DFT results

Al₂GaInO₆ in R3, +1.6% uniaxial strain along [0001], other dimensions held
functional: PBE
strain-induced change in total energy: 2.381 meV atom⁻¹
uniaxial stress σ (positive in tension): 4.943 GPa

In₆SbAs₅ in P3m1, -1% uniaxial strain along [0001]
functional: PBEsol
strain-induced change in total energy: 0.853 meV atom⁻¹
uniaxial stress σ (positive in tension): -0.839 GPa

beta-CuCl, +3% biaxial strain in the (0001) plane
functional: LDA
strain-induced change in total energy: 7.692 meV atom⁻¹
average in-plane stress (tensile positive): 2.323 GPa

BiNbLi₂O₆ in R3, +2.4% biaxial strain in the (0001) plane
functional: PBE
strain-induced change in total energy: 8.972 meV atom⁻¹
average in-plane stress (tensile positive): 5.091 GPa

hexagonal NiMg₂, -1.2% biaxial strain in the (10-10) plane
functional: EAM (force field)
strain-induced change in total energy: 1.334 meV atom⁻¹
average in-plane stress (tensile positive): -0.949 GPa

CuBa₂HgO₄ in P4/mmm, -3% biaxial strain in the (001) plane
functional: MACE-MPA-0 (machine-learned potential)
strain-induced change in total energy: 16.91 meV atom⁻¹
average in-plane stress (tensile positive): -4.925 GPa

WPb₃O₅BrCl in Cmcm, -2% biaxial strain in the (010) plane
functional: PET-OMat-S (machine-learned potential)
strain-induced change in total energy: 4.541 meV atom⁻¹
average in-plane stress (tensile positive): -1.786 GPa

wurtzite CdS, +6.75% shear strain between [11-20] and [0001]
functional: MACE-MPA-0+D3(BJ) (machine-learned potential)
strain-induced change in total energy: 3.706 meV atom⁻¹
tangential stress: 0.713 GPa

4H-SiC in P63mc, +2.4% biaxial strain in the (0001) plane, other dimensions held
functional: WC
strain-induced change in total energy: 20.28 meV atom⁻¹
average in-plane stress (tensile positive): 13.20 GPa

Ba2ZrTiO6 in P4/mmm, +1.2% shear strain between [100] and [001]
functional: PET-OMat-S (machine-learned potential)
strain-induced change in total energy: 0.618 meV atom⁻¹
tangential stress: 1.165 GPa

IrRuNb₂O₈ in Cmmm, +3% uniaxial strain along [010], other dimensions held
functional: SevenNet-0 (machine-learned potential)
strain-induced change in total energy: 12.01 meV atom⁻¹
uniaxial stress σ (positive in tension): 10.57 GPa

Sn₄Cu₃Au in P2/m, +1.5% biaxial strain in the (001) plane
functional: MACE-MPA-0 (machine-learned potential)
strain-induced change in total energy: 2.435 meV atom⁻¹
average in-plane stress (tensile positive): 1.263 GPa